DFT results

At the ωB97M-V//PBE0-D3(BJ) level, the gas-phase reaction AlH2(MeCp) → AlH2 + MeCp (remark: not checked against measurements) shows a ΔHr(T = 298 K) of 344.8 kJ mol⁻¹.

According to r2SCAN ΔSCF on r2SCAN+rVV10 geometries, an O atom (in a molecule with no bond to the surface; bonded to H and C; donating an H bond to O) of intact adsorbed hexafluoroacetylacetone (enol) on CH₃-functionalized a-SiO₂ with 4.1 Si-CH₃ sites per nm² (adsorption density 0.69 nm⁻²) (remark: not checked against measurements; one small patch, and a learned potential made the glass; at best metastable, as a reacted form is lower) has a core-level O 1s binding-energy shift (relative to O bonded to H and C in gaseous Hhfac) of -1.30 eV, an initial-state part of the O 1s shift (relative to O bonded to H and C in gaseous Hhfac) of -0.29 eV and a final-state (screening) part of the O 1s shift (relative to O bonded to H and C in gaseous Hhfac) of -1.01 eV.

At the r²SCAN level, an O atom (bonded to 1 In and 2 Zn; to 1 In and 3 Zn without the defect; 3.35 Å from the defect) at an O vacancy (charge +2; the missing O was bonded to 1 Ga and 3 Zn; nearest metals Zn at 2.1 Å, Ga at 2.3 Å, Zn at 2.5 Å, Zn at 2.6 Å and Zn at 3.1 Å) in a-InGaZnO (In:Ga:Zn = 1:3:6) (remark: such values missed their lab check; a learned potential made the glass; includes a lasting rearrangement of the glass) shows a ¹⁷O quadrupole coupling C_Q (eQV_zz/h) of 4.12 MHz and a η (EFG) of 0.67.

According to rev-vdW-DF2, the elementary step CH₃C* + * → CH₃* + C* on Ir(111) (remark: not checked against measurements) has a surface reaction energy ΔE, each adsorbate in its own cell of 0.97 eV.

At the r²SCAN level, the Σ3 (111)[1-10] symmetric tilt grain boundary in bcc Ta (remark: a lower structure may exist; may depend on the cell's size) shows a radius of the largest empty sphere, measured to the nearest atom center of 2.12 angstrom.

At the r2SCAN+rVV10 level, one Mn atom on defect-free freestanding single-layer 1H-WSe₂ (at the relaxed adatom position) shows an atoms-in-molecules (AIM) charge on Mn of 0.64 e, a Hirshfeld moment on Mn of 5.28 μB, a M_tot of 5 μB and a shortest Mn–Se interatomic distance of 2.64 angstrom.

According to r²SCAN, an O atom (bonded to 1 In, 1 Ga and 1 Zn; 3.79 Å from the defect) at interstitial H (charge +1; as a hydroxyl; nearest metals Ga at 2.3 Å, Ga at 2.7 Å, Zn at 2.7 Å, In at 2.8 Å and Zn at 3.0 Å) in amorphous InGaZnO4 (cooled at 270 K/ps) (remark: such values missed their lab check; a learned potential made the glass) has a ¹⁷O quadrupole coupling C_Q (eQV_zz/h) of 3.91 MHz and a η (EFG) of 0.69.

At the transition-state theory on optB88-vdW//r2SCAN+rVV10 level, the reaction SiH3(nBu) → C4H11Si* + H* (by C-H scission; SiH3(nBu) = butylsilane) on clean Cu(111) (surface cell area 0.88 nm², p = 10 Pa) (remark: r2SCAN+rVV10 missed its lab check on sticking probabilities; assumes that the H is carried off; with estimated vibrations) shows a log10 of the site-normalized net reaction rate in s⁻¹ at 150 °C, with competing channels neglected of -10.2, a log10 of the site-normalized net reaction rate in s⁻¹ at 250 °C, with competing channels neglected of -8.5, a log10 of the site-normalized net reaction rate in s⁻¹ at 350 °C, with competing channels neglected of -7.3 and a log10 of the site-normalized net reaction rate in s⁻¹ at 450 °C, with competing channels neglected of -6.4.

At the ωB97M-V//r2SCAN+rVV10 level, the reaction OH* + nPrCOOH → C4H7O2* + H2O (nPrCOOH = butanoic acid) on amorphous Al2O3 with 7.2 OH per nm² (1.11 nm² cell) (remark: r2SCAN+rVV10 missed its lab check on barriers; one patch of a glass that a learned potential made; the slab has a lower form) shows an activation energy from the adsorbed state of 0.51 eV and a transition-state energy relative to the separated reactants of -0.97 eV.

At the r2SCAN+rVV10 level, N substituting for O at the 180° domain wall on (100) in ferroelectric orthorhombic (Pca2_1) HfO₂ (with the tetragonal pattern reversed and the polar layers in register, charge -1, defect at (0.25, 0.75, 0.25) of the non-polar parent's cell, 3-fold O site, one defect per 51 Å² of wall, wall moving with oxygen crossing the cation plane) (remark: not checked against measurements; uncorrected for its images' field, which can attract the wall) shows a barrier to the wall stepping through the defect in the more favourable direction of 0.054 eV, a migration barrier for the domain-wall step through the defect, harder direction of 0.258 eV, an Ea for domain-wall motion past the defect (overall, easy direction) of 0.194 eV and an overall barrier to wall passage through the defect, higher-barrier direction of 0.258 eV.

At the r2SCAN + Landauer transport level, Co substituting for Cu at the (101)[010] symmetric tilt grain boundary in θ-CuAl2 (4.34 solute atoms per nm²) (remark: this method missed its lab check on pure metals' clean boundaries; a lower structure of the clean boundary exists; may not be converged) shows a ΔRA relative to the clean boundary of 0.309 fΩ m², a resistance–area product (RA) of 0.977 fΩ m², a mean probability of electron backscattering at the interface of 48.8 % and an area-normalised Landauer conductance, G/A of 0.4997 ×10¹⁵ S/m².

At the r²SCAN level, H at an interstitial site in amorphous In-Zn oxide (In:Zn = 2:1 at. ratio) (two H–Zn bonds (1.62 Å, 1.67 Å), first O neighbour of H at 2.72 Å, defect in the -1 charge state) (remark: a learned potential made the glass; this method's wavenumbers just missed their lab check) shows a wavenumber of the stiffest harmonic H mode of 1567 1/cm and a net atomic charge of H from Bader analysis of -0.40 e.

According to r2SCAN with HSE06 band edges, Ni at an interstitial site (Niᵢ) in anatase (titanium dioxide) (remark: a lower state may be missing) has a zero-phonon energy for electron capture at a centre of charge +3 of 1.91 eV, a reorganization energy for electron capture by the q = +3 defect of 0.73 eV, a mean phonon energy ħω for electron capture at q = +3 of 69 meV, a lower bound on the Huang–Rhys factor S for electron capture in charge state +3 of 10.6, a classical barrier for electron capture by multiphonon emission at a center of charge +3 of 0.48 eV and an emission linewidth at 300 K for electron capture by the +3 charge state of 0.56 eV.

At the r2SCAN on r2SCAN+rVV10 geometries level, intact adsorbed MeOH on bare MgO(100) (coverage 0.71 per nm²) shows a vacuum level (VL) shift due to the adsorbate, referenced to the adsorbate-free surface of -0.07 eV.

At the PBE0-D3(BJ) level, the gas-phase reaction TiCl3(SMe) → TiCl3 + SMe shows a Ti-S bond distance to the departing ligand in the reactant complex of 2.231 angstrom, a total WMBO to the leaving ligand of 1.21, a relaxed force constant of the breaking bond of 232 N/m, a Bader fragment charge of the leaving ligand before dissociation of -0.34 e and a vertical electronic dissociation energy (unrelaxed fragments) of 287 kJ mol⁻¹.

At the harmonic transition-state theory on r2SCAN+rVV10//rev-vdW-DF2 level, the reaction Al(acac)Cl2* → Al(acac)Cl* + Cl* on Al/Co-terminated CoAl(110) (acac: acetylacetonate) (remark: the same calculation in rev-vdW-DF2 missed its lab check on barriers; the program warned about an electronic state; the saddle has no imaginary mode on a rigid slab; the slab's lower magnetic state isn't used) shows a log₁₀(k_−1/s⁻¹), reverse step, per site with θ = 1 for each reacting adsorbate, T = 300 °C of 7.4.